First-principles data

Ni3Cu6Sn2Bi (P3m1) was studied in SevenNet-l3i5 (machine-learned potential), where its wavenumber of the lowest-lying optical phonon at the Brillouin zone centre (negative if imaginary) equals 20.96 1/cm.
Within PET-OMat-S (machine-learned potential), Na3GaTe4 (I-42m) (remark: doubtful: it relaxed to a cell whose proportions differ from the given one's by over 8%) is found to have a wavenumber of the lowest-lying optical phonon at the Brillouin zone centre (negative if imaginary) of -56.19 1/cm.
C10H10Cl4N2Pt (C2/m) (under 1 GPa) was studied in r²SCAN+D3(BJ), where its wavenumber of the lowest-lying optical phonon at the Brillouin zone centre (negative if imaginary) equals 53.28 1/cm.
Within PET-OMat-S (machine-learned potential), CaZn7O12 (Im-3) is found to have a wavenumber of the lowest-lying optical phonon at the Brillouin zone centre (negative if imaginary) of 69.72 1/cm.
Within MACE-MPA-0 (machine-learned potential), WNbV2C3 (R3m) is found to have a wavenumber of the lowest-lying optical phonon at the Brillouin zone centre (negative if imaginary) of 68.48 1/cm.
Within MACE-MPA-0 (machine-learned potential), NdGeSi (Cmcm) is found to have a wavenumber of the lowest-lying optical phonon at the Brillouin zone centre (negative if imaginary) of 32.02 1/cm.
Within PET-OMat-S (machine-learned potential), Ba5Sr3Ca2Zn2 (I4mm) (I4mm ordered phase, 53% dissimilar pairs) is found to have a wavenumber of the lowest-lying optical phonon at the Brillouin zone centre (negative if imaginary) of 28.60 1/cm.
Within SevenNet-l3i5 (machine-learned potential), L12 TiPd3 (Pm-3m) (-1.2% biaxial strain in the (111) plane) is found to have a wavenumber of the lowest-lying optical phonon at the Brillouin zone centre (negative if imaginary) of 34.40 1/cm.